Relaxed structures from a DFT study of Cd on Ga's site next to Cd on Ga's site in GaN (P63mc)

They can include metastable forms and reference structures, such as a clean host or a free molecule. Learned potentials proposed many of the starting structures, and made any amorphous part.

A periodic cell (Cd2Ga76N78, charge -2), relaxed in HSE06:
156
Lattice="11.1438 -2.7574 5.1846 -1.592 -8.2721 10.3692 6.3679 -5.5148 -10.3692" pbc="T T T"
N 7.962 -6.663 -8.5
Ga 6.359 -7.37 -7.792
N 6.359 -7.352 -5.829
N 9.534 -7.36 -5.826
N 12.683 -7.356 -5.828
N 4.743 -4.612 -5.777
Ga 6.373 -9.184 -5.199
Ga 4.774 -6.441 -5.173
Ga 7.949 -6.442 -5.152
Ga 11.114 -6.431 -5.191
N 6.385 -9.186 -3.259
N 9.561 -9.194 -3.237
N 12.729 -9.195 -3.233
N 15.906 -9.195 -3.231
N 7.953 -6.46 -3.193
N 4.777 -6.445 -3.217
N 11.118 -6.433 -3.231
N 3.177 -3.683 -3.226
N 6.344 -3.668 -3.203
Ga 4.787 -10.085 -2.602
Ga 7.962 -10.106 -2.604
Ga 11.144 -10.116 -2.594
Ga 14.327 -10.111 -2.597
Ga 6.366 -7.366 -2.571
Ga 9.543 -7.36 -2.581
Ga 12.705 -7.354 -2.595
Ga 15.867 -7.345 -2.56
Ga 4.772 -4.602 -2.585
Ga 7.953 -4.597 -2.624
N 6.579 -12.985 -0.705
N 7.969 -10.094 -0.661
N 4.781 -9.887 -0.719
N 7.968 -4.588 -0.653
N 3.23 -1.889 -0.66
N 11.149 -10.111 -0.638
N 14.324 -10.112 -0.642
N 9.56 -7.351 -0.63
N 12.726 -7.356 -0.638
N 3.16 -7.313 -0.636
N 6.391 -7.323 -0.624
N 4.787 -4.61 -0.633
N 11.153 -4.6 -0.64
Cd 4.785 -11.957 -0.002
Ga 8.027 -11.951 -0.024
Ga 11.173 -11.951 0.007
Ga 14.335 -11.948 -0.007
Ga 3.188 -9.163 0.001
Ga 6.376 -9.172 0.001
Ga 9.553 -9.192 0.006
Ga 12.737 -9.191 0.002
Ga 4.78 -6.443 0.001
Ga 7.971 -6.417 -0.002
Ga 11.145 -6.434 0.004
Ga 14.316 -6.437 0.009
Ga 3.199 -3.696 0.004
Ga 6.376 -3.68 -0.008
Ga 1.625 -0.97 -0.026
N 9.552 -14.707 1.949
N 14.333 -11.94 1.932
N 8.164 -11.841 1.873
N 9.552 -3.691 1.922
N 11.199 -11.945 1.958
N 6.372 -9.192 1.961
N 9.577 -9.155 1.956
N 12.741 -9.185 1.954
N 3.157 -9.144 1.955
N 1.577 -6.423 1.955
N 4.785 -6.445 1.957
N 7.964 -6.429 1.955
N 11.151 -6.427 1.953
N 3.21 -3.722 1.954
N 6.376 -3.677 1.951
N 4.585 -11.844 2.125
Cd 6.393 -12.881 2.596
Ga 9.588 -12.855 2.584
Ga 12.765 -12.871 2.597
Ga 4.746 -10.077 2.626
Ga 7.983 -10.099 2.583
Ga 11.148 -10.109 2.588
Ga 14.327 -10.113 2.6
Ga 6.377 -7.363 2.59
Ga 3.173 -7.333 2.589
Ga 9.56 -7.337 2.594
Ga 12.733 -7.349 2.598
Ga 1.588 -4.586 2.58
Ga 4.794 -4.612 2.591
Ga 7.966 -4.594 2.595
Ga 11.144 -4.587 2.579
Ga 3.186 -1.871 2.58
Ga 6.365 -1.835 2.59
N 14.131 -15.736 4.461
N 9.554 -12.863 4.549
N 1.596 -10.114 4.541
N 11.14 -10.11 4.546
N 6.365 -7.365 4.547
N 9.55 -7.356 4.547
N 3.181 -7.345 4.543
N 1.594 -4.59 4.533
N 4.775 -4.603 4.545
N 7.934 -4.633 4.546
N 11.128 -4.6 4.521
N 12.741 -12.869 4.551
N 4.77 -10.083 4.592
N 7.961 -10.11 4.55
N 12.727 -7.342 4.55
N 6.371 -12.871 4.795
Ga 12.704 -14.723 5.18
Ga 11.149 -11.953 5.182
Ga 4.76 -11.945 5.188
Ga 7.964 -11.945 5.218
Ga 3.178 -9.183 5.19
Ga 6.369 -9.199 5.195
Ga 9.548 -9.194 5.182
Ga 12.722 -9.176 5.187
Ga 1.595 -6.425 5.174
Ga 4.779 -6.438 5.178
Ga 7.952 -6.45 5.185
Ga 11.136 -6.422 5.186
Ga 3.186 -3.677 5.178
Ga 6.364 -3.676 5.178
Ga 9.528 -3.689 5.177
N 12.673 -14.708 7.137
N 11.142 -11.947 7.139
N 3.179 -9.186 7.138
N 9.545 -9.2 7.137
N 11.117 -6.466 7.136
N 1.611 -6.424 7.114
N 4.784 -6.435 7.128
N 7.956 -6.441 7.139
N 7.977 -11.937 7.179
N 6.371 -9.194 7.152
Ga 9.557 -12.87 7.78
Ga 12.742 -12.872 7.764
Ga 1.596 -10.116 7.775
Ga 4.769 -10.11 7.78
Ga 7.962 -10.109 7.793
Ga 11.14 -10.111 7.774
Ga 0.034 -7.368 7.775
Ga 3.192 -7.351 7.771
Ga 6.368 -7.356 7.775
Ga 9.543 -7.368 7.777
N 4.787 -10.113 9.732
N 7.969 -10.103 9.742
N 11.146 -10.11 9.728
N 3.258 -7.363 9.707
N 6.388 -7.353 9.721
N 9.557 -7.358 9.73
Ga 7.963 -11.951 10.351
Ga 11.15 -11.953 10.359
Ga 3.189 -9.192 10.361
Ga 6.369 -9.187 10.364
Ga 9.559 -9.191 10.389
N 11.15 -11.963 12.3
N 6.358 -9.184 12.303
N 9.56 -9.195 12.34
Ga 7.938 -10.126 12.947
